Simulation summary

orthorhombic SSeZr (Pmn21) by HSE06 => calculated monolayer bandgap Eg 1.30 eV
rhombohedral germanium diiodide (R-3m) by HSE06 => calculated monolayer bandgap Eg 2.80 eV